Compound & Symmetry & System & Functional & Remark & Result \\
\hline
ZrPtPdIn & F$\bar{4}$3m, #216 & - & PBEsol & - & lowest zone-center optical phonon frequency (negative if imaginary) 66.28 cm⁻¹ \\
VWSe$_{2}$Te$_{2}$ & P3m1, #156 & - & rVV10 & - & lowest zone-center optical phonon frequency (negative if imaginary) 20.42 cm⁻¹ \\
SrClBr & R-3m & +0.5% biaxial strain in the (11-20) plane & r2SCAN & - & lowest zone-center optical phonon frequency (negative if imaginary) 60.19 cm⁻¹; orientationally averaged electronic relative permittivity ε$_{r}$,∞ 2.924; zero-frequency electronic refractive index (directional average) 1.710 \\
CsCdZn3As3 & Pmm2 & - & PET-OMAD-S (machine-learned potential) & - & lowest zone-center optical phonon frequency (negative if imaginary) -31.00 cm⁻¹ \\
Sc$_{3}$In$_{3}$Ga$_{2}$N$_{8}$ & P2/m, #10 & +1.2% (010) biaxial strain & r2SCAN & - & lowest zone-center optical phonon frequency (negative if imaginary) -50.21 cm⁻¹; orientationally averaged electronic relative permittivity ε$_{r}$,∞ 8.604; zero-frequency electronic refractive index (directional average) 2.933 \\
FrPdH & Cmcm, #63 & - & BEEF-vdW & - & lowest zone-center optical phonon frequency (negative if imaginary) 22.72 cm⁻¹ \\
CdZnSSe & P3m1, #156 & - & PBEsol & - & lowest zone-center optical phonon frequency (negative if imaginary) 26.10 cm⁻¹ \\
ZrPtS$_{4}$ & Cm, #8 & - & HSE06+D3(BJ) & - & lowest zone-center optical phonon frequency (negative if imaginary) 74.99 cm⁻¹ \\
VCuNi & P$\bar{6}$m2, #187 & - & PET-OMat-S (machine-learned potential) & - & lowest zone-center optical phonon frequency (negative if imaginary) -130.8 cm⁻¹ \\
MnFe2Pt & I4/mmm & - & r2SCAN & not the ground state & lowest zone-center optical phonon frequency (negative if imaginary) 130.9 cm⁻¹ \\
TaMoN2 & Pmm2 & - & MACE-MPA-0 (machine-learned potential) & - & lowest zone-center optical phonon frequency (negative if imaginary) 143.5 cm⁻¹ \\
WGeSi & P$\bar{6}$2m, #189 & - & PET-OMat-S (machine-learned potential) & - & lowest zone-center optical phonon frequency (negative if imaginary) 61.31 cm⁻¹ \\
InAl3AsSb3 & Cm & at 1 GPa & HSE06 & - & lowest zone-center optical phonon frequency (negative if imaginary) 42.08 cm⁻¹ \\
Na$_{3}$TeF & Pm$\bar{3}$m, #221 & at 2 GPa & PBEsol & - & lowest zone-center optical phonon frequency (negative if imaginary) 120.9 cm⁻¹; orientationally averaged electronic relative permittivity ε$_{r}$,∞ 4.171; zero-frequency electronic refractive index (directional average) 2.042; extraordinary minus ordinary refractive index 0.000 \\
SeS & P1, #1 & +1.5% (010) biaxial strain & HSE06+D3 & - & lowest zone-center optical phonon frequency (negative if imaginary) 52.46 cm⁻¹ \\
MgTe & R$\bar{3}$m, #166 & +2% strain along the [11$\bar{2}$0] axis, no transverse cell relaxation & HSE06+D3 & - & lowest zone-center optical phonon frequency (negative if imaginary) 60.25 cm⁻¹ \\